Computed values

Formula, Symmetry, System, Method, Remark, Result
SnZnSSe, P3m1, -, DFT (LDA), -, calculated electronic band gap 0.82 eV
Nb₂AgRuIr₂Cu₂, Pmmm, periodic 1/1 multilayer, mBEEF, doubtful: it includes the strain energy of another functional's geometry, formation enthalpy -0.09 eV atom⁻¹
Mn2FeNi, Cmmm, -, DFT-PBEsol, doubtful, a-axis length 4.864 angstrom; length of lattice vector b 6.987 angstrom; unit cell dimension c 2.435 angstrom; density ρ 9.007 g/cm3; mean nearest-neighbour distance 2.432 angstrom; mean bond length at the Fe site for 12-fold coordination 2.446 angstrom
Ba₂PtAu, R3m, -, SCAN+rVV10, -, N(E) within ~0.4 eV of E_F 0.659 states/eV per atom
ZrCoGe, Pnma, -, MS-B86bl, doubtful: it includes the strain energy of another functional's geometry, formation enthalpy -0.76 eV atom⁻¹
Co₂TiSi₂, I4/mmm, -, BEEF-vdW, -, calculated electronic band gap 0.00 eV
Cr₃Mo₃Ge₂, R32, periodic 1/1 multilayer, DFT-PBEsol, -, formation enthalpy -0.15 eV atom⁻¹
TaIr₅, C2/m, -, OFR2, -, N(E) within ~0.4 eV of E_F 0.840 states/eV per atom
LaCoSiP, P4/nmm, -, BLYP, doubtful: it includes the strain energy of another functional's geometry, formation enthalpy -0.82 eV atom⁻¹
TaNbTe4, P3m1, 2 + 2 superlattice, HSEsol, -, N(E) within ~0.4 eV of E_F 0.640 states/eV per atom
Ti₂Fe₄AlGa, Pmma, periodic 2/2 multilayer, DFT-PBEsol, -, N(E) within ~0.4 eV of E_F 1.107 states/eV per atom; maximum local spin moment 0.418 μ_B
LuScMn₂Ru₂Si₂Ge₂, C222, periodic 1/1 multilayer, optB88-vdW, -, magnetic moment 0.55 μB per atom
HfCo4Zn, F-43m, -, DFT-PBEsol, -, bulk modulus 203 GPa
NiO2, -, "sheet, two layers, parallel, O over a deeper O", LDA (VWN), -, calculated electronic band gap 1.06 eV
Ti4Ga2GeC, P-6m2, 2 + 2 superlattice, SevenNet-0 (machine-learned potential), -, isotropic shear modulus μ (Hill approximation) 42.87 GPa; modulus of elasticity (Hill average) 115.7 GPa; Hill-averaged Poisson ratio 0.350; polycrystalline longitudinal elastic wave velocity v_l 5.718 km/s; polycrystalline transverse sound velocity 2.748 km/s; Debye temperature from elastic wave velocities 371.4 K
Zr4FeCo, I422, -, MN12-L, -, N(E) within ~0.4 eV of E_F 0.915 states/eV per atom
Pd₂NiPtSi₂, Pmm2, periodic 3/3 multilayer, DFT-r2SCAN, -, cell volume per atom 13.8 Å³/atom
Mn2NiPdAl4, Pmmm, 2 + 2 superlattice, MACE-MPA-0 (machine-learned potential), -, cell volume per atom 13.1 Å³/atom
ordered Mo₀.₅W₀.₅N₂, P-6m2, periodic 1/1 multilayer, AK13, -, directional harmonic mean hole mass ⟨1/m_h*⟩⁻¹ 0.451 m_0
V₂Fe, I4/mmm, -, LDA (VWN), -, magnetic moment 0.05 μB per atom
GaSe, -, "sheet, two layers, parallel, Se over Se", HSE06+D3, -, electron affinity (EA) 3.59 eV
ordered Ta₀.₅Nb₀.₅Mo₄, P4/m, periodic 1/1 multilayer, SevenNet-0 (machine-learned potential), -, bulk modulus 232 GPa
La₂FeIrPd₂Sb₄, P4mm, periodic 1/1 multilayer, MACE-MPA-0 (machine-learned potential), -, bulk modulus 99 GPa
Fe₂CoAl₂Ga₂, Fmmm, periodic 1/1 multilayer, DFT (LDA), "doubtful: the average over energy may be far from the value at the Fermi level itself, and can even change the other way", N(E) within ~0.4 eV of E_F 0.659 states/eV per atom